We ran r2SCAN+rVV10 on LiPdSn in P4/nmm and found that its formation energy from the elements is -0.5 eV/atom.
When Pt5Ag in P-3m1 is calculated with r2SCAN, the shear elastic modulus is 57 GPa and the E is 157 GPa.
When the orthorhombic barium lanthanum gallium oxide BaLaGaO4 (010) surface in Cmc2_1 is calculated with r2SCAN, the γ_surf is 0.6 J/m².
When orthorhombic Ca2Pt2Cu intermetallic in Immm is calculated with r2SCAN, the shear elastic modulus is 38 GPa and the E is 100 GPa.
We ran r2SCAN+rVV10 on Ag6(TeO6)(O2) in P-1 and found that its volume per atom is 15 Å^3/atom.
When monoclinic Mg6AgIn3 intermetallic in P2_1/m is calculated with r2SCAN+rVV10, the ρ_calc is 4.64 g/cc, the formation energy ΔE_cp relative to the most competing phases is 37 meV atom⁻¹, the atomisation energy per atom is 2.31 eV/atom and the Fermi-level density of states is 0.36 per eV per atom.
We ran vdW-DF-cx on Ge2Te3 in C2 and found that its ρ_calc is 5.41 g/cc and its formation energy ΔE_cp relative to the most competing phases is 117 meV atom⁻¹.
When SmNbB4 in P6/mmm is calculated with r2SCAN (remark: 4f levels left out), the theoretical energy band gap is 0.0 eV.